formula	symmetry	system	method	remark	result
V2MoPd	-	(110) film, about 11 Å thick, with Pt for the outermost Pd	r²SCAN	-	WF 4.64 eV
Ag₃Cu₂Al₃	#160	Ga dopant on an Al site (Ga_Al) (next to 9 Al and 3 Cu), 1 in every 12 substituted	SevenNet-0 (machine-learned potential)	-	energy of substitution 0.27 eV
Ba₅Mg₄Ga	-	thin film exposing the (110) face, around 9 Å thick, {110} surface in the parent cubic setting, substitutional Sn on the outermost Ga sites	r²SCAN	-	computed electronic band gap 0.00 eV
LaPtSi₂	#15	Ge dopant on a Si site (Ge_Si) (3-fold site), 1 in every 16 substituted	SOGGA	doubtful: it includes the strain energy of another functional's geometry	energy of substitution 0.08 eV
NiPd3Ge4	Cc	-	r²SCAN	-	calculated density 8.964 g/cc; mean nearest-neighbour distance 2.446 Å; a 7.092 Å; unit-cell parameter b 11.35 Å; c lattice constant 7.094 Å; conventional-cell β 119.8 degrees
LaPd₂GaGe	#129	neutral C interstitial (Cᵢ), 30-atom host supercell	GGA-PBEsol	-	mean density of states in a window of roughly ±0.4 eV centred on EF 0.594 states/eV per atom
CoPt₂Ge₄(010)	#12	8.3 Å thick	rev-vdW-DF2	-	WF 4.73 eV
CsRb2LaF6	C2/m	(010) surface, 7.0 Å film	vdW-DF3-opt1	-	computed Eg (direct) 5.082 eV
CsTcF6	R-3m	-	GGA-PBEsol	-	V/N 18.2 Å³ per atom
Sr2SnO4	Pbam	-	r²SCAN	-	a 6.088 Å; unit-cell parameter b 10.10 Å; c lattice constant 3.371 Å
LaPdBi₂	#129	-	GGA-PBEsol	without LO-TO splitting	highest optical phonon frequency at Γ 138 1/cm
BaCu2Sb2	P4/nmm	(100) surface, 4.6 Å film	HSE	-	WF 3.72 eV
CaNi₄Sb₂	#140	-	SevenNet-l3i5 (machine-learned potential)	-	V/N 16.5 Å³ per atom
HfZr₃Bi₄	#59	neutral missing Zr atom (v_Zr) (next to 6 Bi, 1 Hf and 3 Zr), vs. pure elements, 32 atoms/cell	PET-MAD-S 1.6 (machine-learned potential)	-	energy of formation 2.16 eV
CrFeCo2	I-4m2	(100) surface, 5.2 Å film	GGA-PBEsol	doubtful	magnetic moment per atom 0.57 Bohr magnetons per atom
SrCa₄Ag₂(100)	#11	7.7 Å thick	r²SCAN	-	WF 3.00 eV